crystal	system	functional	remark	result
RuH2 adsorbed on Ru(0001)	-	rev-vdW-DF2	this method missed its lab check	E_form (ref. Ru(s), H2(g)) 0.49 eV
CH3CCHC(CH2)O adsorbed on the (111) facet of NiSi2 with Si as the terminating layer	-	rev-vdW-DF2	this method missed its lab check	formation energy relative to CH4(g), H2O(g) and H2(g) 4.40 eV
CCHCHCCCHO_ads on molybdenum (111)	-	rev-vdW-DF2	this method missed its lab check	formation energy relative to CH4(g), H2O(g) and H2(g) 4.89 eV
O_i defect in amorphous In-Ga-Zn oxide, cation ratio In:Ga:Zn = 2:1:1	at a site where it rests at charge 0 as a peroxide ion, with O bonded to Zn at 2.06 Å, In at 2.18 Å, In at 2.40 Å, and O bonded to In at 2.16 Å, In at 2.19 Å, Zn at 2.28 Å, Fermi level at the conduction band minimum, against ½O2	r2SCAN	a learned potential made the glass; not checked against measurements, and a related check on crystals missed; a single hole may be bound too weakly; one site in one model	E^f (q = -1) 0.24 eV
Me-amd adsorbed on Sc/Si-terminated ScSi(010) (axes c < a < b)	Me-amd: N,N'-dimethylacetamidinate	r²SCAN+rVV10//rev-vdW-DF2	the same calculation in rev-vdW-DF2 missed its lab check; the program warned about an electronic state	formation energy relative to CH4(g), NH3(g) and H2(g) 2.48 eV
O vacancy near the Si(001)/SiO2 boundary (model no. 3)	5.6 Å into the amorphous SiO2 from interface 1, at a site bonded to 2 Si, Fermi level at the VBM of Si, against O2 molecules	r2SCAN	one site in one model; not converged with the cell's size; not checked against measurements	defect formation energy E_f for q = +1 7.93 eV
CH3CCHCCH2 adsorbed on the Co/Si termination of CoSi2(110)	-	optB88-vdW//rev-vdW-DF2	the same calculation in rev-vdW-DF2 missed its lab check	formation energy referenced to gas-phase CH4 and H2 4.00 eV
nitrogen substituting for oxygen in amorphous indium gallium zinc oxide (In:Ga:Zn = 2:1:3)	at an O site originally bonded to In at 2.05 Å, Zn at 2.16 Å, In at 2.28 Å, In at 2.29 Å, Fermi level at the conduction band minimum, against ½N2 and ½O2	r2SCAN	a learned potential made the glass; not checked against measurements, and a related check on crystals missed; a single hole may be bound too weakly; one site in one model	E^f (q = 0) 4.72 eV
an interstitial O2 molecule in amorphous In-Ga oxide (In:Ga = 1:2)	at a site beside a void where it rests at charge 0 as a triplet O2 molecule, with O bonded to In at 2.61 Å, and O bonded to no metal, Fermi level at the conduction band minimum, against O2 gas	DD-PBE0	a learned potential made the glass; not checked against measurements, and a related check on crystals missed; without dispersion; one site in one model	E^f (q = 0) 0.96 eV; E^f (q = -1) -0.26 eV; E^f (q = -2) -1.30 eV
SiClCH3 on Ir(111)	-	optB88-vdW//rev-vdW-DF2	the same calculation in rev-vdW-DF2 missed its lab check	E_form using CH4, SiH4, HCl and H2 gases as references -2.76 eV
CHCHCHCHCH_ads on rhodium (111)	-	optB88-vdW//rev-vdW-DF2	the same calculation in rev-vdW-DF2 missed its lab check	formation energy referenced to gas-phase CH4 and H2 4.13 eV
Cl at an interstitial site in amorphous In-Ga oxide (In:Ga = 3:1 at. ratio)	at a site where it rests at charge -1 as a chloride ion, with Cl bonded to In at 2.58 Å, In at 2.63 Å, In at 2.69 Å, In at 2.95 Å, Fermi level at the conduction band minimum, against ½Cl2	HSE06	a learned potential made the glass; not checked against measurements; one site in one model; includes a lasting rearrangement of the glass	E^f (q = -1) -0.04 eV
interstitial F in amorphous In-Ga-Zn oxide (In:Ga:Zn = 5:1:3)	mean over sites, Fermi level at the conduction band minimum, against ½F2	HISS	a learned potential made the glass; not checked against measurements	E^f (q = -1) -3.49 eV
N on O's site in amorphous In-Ga-Zn oxide (In:Ga:Zn = 1:3:2)	at an O site originally bonded to Ga at 1.79 Å, Zn at 1.94 Å, Zn at 2.10 Å, In at 2.41 Å, Fermi level at the conduction band minimum, against ½N2 and ½O2	DD-PBE0	a learned potential made the glass; not checked against measurements, and a related check on crystals missed; one site in one model	E^f (q = -1) 3.45 eV
(O2)_i in a-InGaZnO4	at a site beside a void where it rests at charge 0 as a triplet O2 molecule, with O bonded to In at 2.63 Å, and O bonded to no metal, Fermi level at the conduction band minimum, against O2 gas	DD-PBE0	a learned potential made the glass; not checked against measurements, and a related check on crystals missed; without dispersion; one site in one model	E^f (q = 0) 0.55 eV; E^f (q = -1) -0.04 eV; E^f (q = -2) -0.91 eV
CH3N(C)CH2CH2NCH2 adsorbed on the Al/Ni termination of NiAl(110)	-	RPBE//rev-vdW-DF2	the same calculation in rev-vdW-DF2 missed its lab check	formation energy relative to CH4(g), NH3(g) and H2(g) 8.48 eV
Sc(CH3NC(CH3)NCH2)(Me-amd)2 adsorbed on Al/Sc-terminated Al3Sc(111)	Me-amd: N,N'-dimethylacetamidinate	rev-vdW-DF2	this method missed its lab check	formation energy referenced to solid Sc and gas-phase CH4, NH3 and H2 7.65 eV
Me-amd adsorbed on Ni/Si-terminated NiSi(010) (axes b < a < c)	Me-amd: N,N'-dimethylacetamidinate	rev-vdW-DF2	this method missed its lab check	formation energy relative to CH4(g), NH3(g) and H2(g) 2.19 eV
fluorine substituting for oxygen in amorphous indium gallium zinc oxide (In:Ga:Zn = 5:1:6)	at an O site originally bonded to Ga at 1.87 Å, Zn at 2.02 Å, Zn at 2.10 Å, Zn at 2.14 Å, Fermi level at the conduction band minimum, against ½F2 and ½O2	HSE06 (relaxed in HSE06)	a learned potential made the glass; not checked against measurements; one site in one model; may include the glass's own relaxation	E^f (q = +1) -1.37 eV; E^f (q = -1) 0.04 eV
SiF3 adsorbed on Si-terminated tetragonal MoSi2(112)	-	RPBE//rev-vdW-DF2	the same calculation in rev-vdW-DF2 missed its lab check	formation energy relative to HF(g), SiH4(g) and H2(g) -3.95 eV
Cl_O in a-Ga2O3	at an O site originally bonded to Ga at 1.90 Å, Ga at 1.90 Å, Ga at 1.98 Å, Fermi level at the conduction band minimum, against ½Cl2 and ½O2	DD-PBE0	a learned potential made the glass; not checked against measurements; one site in one model	E^f (q = +1) 3.81 eV; E^f (q = -1) 3.24 eV
F on O's site in amorphous In2O3	at an O site originally bonded to In at 2.12 Å, In at 2.12 Å, In at 2.18 Å, In at 2.25 Å, Fermi level at the conduction band minimum, against ½F2 and ½O2	DD-PBE0	a learned potential made the glass; not checked against measurements; one site in one model; the ion has left its site, so it's more like an interstitial near a neutral vacancy	E^f (q = -1) 1.41 eV
O_i near the a-SiO2/a-InGaZnO4 interface	1.1 Å into the amorphous InGaZnO4 from interface 2, bonded to 3 In at charge +2, bonded to 1 Ga + 2 Zn at charge -2, Fermi level at the VBM of amorphous InGaZnO4, against O2 molecules	HISS	one site in one model; the defect moves or rebonds away from this site; not converged with the cell's size; not checked against measurements	defect formation energy E_f for q = +2 -1.96 eV
H_i near the a-ZrO2/a-SiO2 interface	1.3 Å into the amorphous SiO2 from interface 1, bonded to 1 O at charge +1, bonded to 1 Si at charge -1, Fermi level at the VBM of amorphous ZrO2, against H2 molecules	HSE06	one site in one model; the H stays a proton, with its electrons on the stack's own atoms; not checked against measurements	defect formation energy E_f for q = 0 1.86 eV
F_O defect in a-In-Zn-O (In/Zn = 1/5)	at an O site originally bonded to Zn at 1.94 Å, Zn at 1.94 Å, Zn at 1.96 Å, Zn at 1.96 Å, Fermi level at the conduction band minimum, against ½F2 and ½O2	HSE06 (relaxed in HSE06)	a learned potential made the glass; not checked against measurements; one site in one model; includes a lasting rearrangement of the glass	E^f (q = +1) -0.78 eV; E^f (q = -1) 0.59 eV
SiICH3/TiSi(210) adsorption system (Si-terminated surface, crystal axes chosen so that b < c < a)	-	optB88-vdW//rev-vdW-DF2	the same calculation in rev-vdW-DF2 missed its lab check; some starts fell apart, so it may be short-lived	E_form using CH4, SiH4, HI and H2 gases as references -1.55 eV
CHOH adsorbed on Al/Co-terminated CoAl(110)	-	RPBE//rev-vdW-DF2	the same calculation in rev-vdW-DF2 missed its lab check; some starts fell apart, so it may be short-lived	formation energy relative to CH4(g), H2O(g) and H2(g) 1.99 eV
Al(CH3)3F adsorbate on γ-phase TiAl(110) with Al termination	-	optB88-vdW//rev-vdW-DF2	the same calculation in rev-vdW-DF2 missed its lab check	formation energy referenced to solid Al and gas-phase CH4, HF and H2 -0.95 eV
a-Al2O3/a-InGaZn4O7 interface with a nearby oxygen vacancy	0.4 Å into the amorphous Al2O3 from interface 2, at a site bonded to 2 Al + 1 In, Fermi level at the VBM of amorphous InGaZn4O7, against O2 molecules	r2SCAN	one site in one model; not checked against measurements	defect formation energy E_f for q = +1 4.12 eV; defect formation energy E_f for q = 0 5.50 eV
Cl at an interstitial site in amorphous In-Zn oxide (In:Zn = 2:1 at. ratio)	at a site where it rests at charge -1 as a chloride ion, with Cl bonded to In at 2.60 Å, In at 2.81 Å, In at 2.86 Å, In at 2.86 Å, Fermi level at the conduction band minimum, against ½Cl2	DD-PBE0	a learned potential made the glass; not checked against measurements; one site in one model	E^f (q = -1) -0.99 eV
H_i near the a-HfO2/a-InGa3Zn2O8 interface	0.9 Å into the amorphous InGa3Zn2O8 from interface 1, bonded to 1 O at charge +1, bonded to 1 O at charge -1, Fermi level at the VBM of amorphous InGa3Zn2O8, against H2 molecules	HISS	one site in one model; not checked against measurements	defect formation energy E_f for q = +1 -4.27 eV
Si(CH3)(N(C(CH3)(NCH(CH3)2))(CH(CH3)2)) adsorbed on Cu(111)	-	optB88-vdW//rev-vdW-DF2	the same calculation in rev-vdW-DF2 missed its lab check	E_form using CH4, SiH4, NH3 and H2 gases as references 5.60 eV